Calculated properties

| Crystal | Space group | Functional | Theoretical band gap by G0W0 [eV] |
|---|---|---|---|
| TiSi6(BH4)4F24 | C2 | G0W0@r2SCAN | 6.63 |
| In5O5(OH)Cl4 | P2_1/m | G0W0@r2SCAN | 3.74 |
| ordered Pb2Zr0.5Ti0.5O6 | Cmmm | G0W0@r2SCAN | 2.15 |
| Y2Sc2O4(OH)2Se | R-3m | G0W0@r2SCAN | 3.25 |
| BaGe(BO3)2 | R-3c | G0W0@r2SCAN | 7.42 |
| corundum-type Mg4Ta2O9 | - | G0W0@r2SCAN | 6.95 |
| strontium tellurite | P2_1/c | G0W0@r2SCAN | 5.93 |
| LiCdZn7GaSe2S8 | P2_1 | G0W0@r2SCAN | 2.77 |